Calculated properties

formula; space group; case; theory; strain energy per atom [meV per atom]; ⟨σ_∥⟩ (tension positive) [GPa]
hexagonal Mg1 Na2 Sn1; P6₃/mmc; (0001) biaxial strain, ε = +3%; PET-OMat-S (machine-learned potential); 10.74; 1.905
Ga5AlN6; P3m1; -2.4% biaxial strain in the (0001) plane; MACE-MPA-0 (machine-learned potential); 17.18; -10.42
hexagonal Ag1 As1 Ca1; P-62m; (0001) biaxial strain, ε = +1.6%; DFT (PBE); 3.756; 1.722
orthorhombic Hf1 O4 Sn1; Cmmm; (001) biaxial strain, ε = -1%; DFT (PBE); 2.851; -3.382